compound, case, functional, remark, result
"Si(100)-(2×1) fully terminated by H–Si–Si–NH2 dimers, all oriented the same way along the row", "reaction N-H* + Si2Cl6 → N-Si(SiCl3)Cl2* + HCl (first ligand exchange; SiCl3 = trichlorosilyl), cell area 1.18 nm²", HSE06-D3(BJ)//r²SCAN+rVV10, not checked against measurements, "binding energy of the reactant to the surface (negative if bound) -0.86 eV; ΔE from infinitely separated reactants to infinitely separated products -0.42 eV; energy change on going from infinitely separated reactants to surface-bound products, before any desorb -1.24 eV; desorption energy E_des of the gaseous product 0.81 eV"
α-cristobalite SiO2(101) surface with 4.9 single silanols/nm², "etch step (*O)SiF3 + HF(g) → *OH + SiF4(g) (HF breaking the last Si-O back bond), cell area 1.63 nm²", RPBE//r²SCAN+rVV10, not checked against measurements, adsorption energy ΔE_ads of the unreacted species (more negative = more strongly bound) -0.28 eV; relative energy of the separated products (separated reactants = 0) -0.26 eV; final-state energy relative to the separated reactants (products still adsorbed) -0.19 eV; desorption energy of the gas-phase product -0.07 eV
otherwise H-terminated Si(110), "reaction Si2H6(g) → Si2H5* + H* (dissociative adsorption) at two bonded surface atoms (bare Ge and bare Ge), 1.25 nm² supercell", rev-vdW-DF2//r²SCAN+rVV10, not checked against measurements, "E_ads of the unreacted molecule (negative = bound) -0.39 eV; overall reaction energy, from the separated reactants to the product -1.50 eV"
β-Si3N4(0001) with 6.0 NH2 and 6.0 NH per nm², "etch step (*N)2(*NH)Si(CH3) + HF(g) → (*N)2SiF(CH3)···*NH2 (HF adding across the Si-N back bond (to *NH)), 1.50 nm² cell", HSE06-D3(BJ)//r²SCAN+rVV10, not checked against measurements, adsorption energy ΔE_ads of the unreacted species (more negative = more strongly bound) -0.72 eV; energy of the product state with respect to the non-interacting reactants 0.63 eV; relative energy of the product at the best site found (separated reactants as zero) 0.56 eV
hydrogen-covered germanium (111) surface, "reaction GeH3(g) + H* → GeH4(g) (abstraction by a radical) at a surface Ge atom, 1.25 nm² supercell", r²SCAN+rVV10, not checked against measurements, "E_ads of the unreacted molecule (negative = bound) -0.16 eV; reaction energy after desorption of the gaseous product, relative to the separated reactants -0.58 eV; reaction energy excluding product desorption (separated reactants to adsorbed products) -0.72 eV; E_des of the gaseous product 0.13 eV"
bare amorphous HfO2, "ligand transfer O* + SO2Cl2 → O-SO2Cl* + Cl*, which hands Cl to a top Hf atom (originally bonded to 5 O), 1.19 nm² cell", HSE06-D3(BJ)//r²SCAN+rVV10, not checked against measurements; one patch of a glass that a learned potential made, "adsorption energy E_ads prior to reaction, with negative values for exothermic adsorption -1.12 eV; reaction energy ΔE_r from the isolated reactants to the product -3.31 eV; product energy relative to the isolated reactants, at the most favourable site found -4.19 eV"